Ba$_{2}$Ca$_{2}$O$_{2}$SeTe [P3m1, #156] was studied in r2SCAN+D3(BJ), where its static ε$_{r}$ equals 10.1.
Ti$_{2}$SnO$_{6}$ [P$\bar{3}$1m, #162] was studied in GGA-PBEsol, where its static ε$_{r}$ equals 47.3.
LaAgOSe [P4/nmm, #129] (+2% uniaxial strain along [001], other dimensions held) was studied in r²SCAN, where its static ε$_{r}$ equals 24.0.
LuMoO4Cl [P-1] (+2% biaxial strain in the (001) plane, other dimensions held) was studied in GGA-PBEsol, where its static ε$_{r}$ equals 10.2.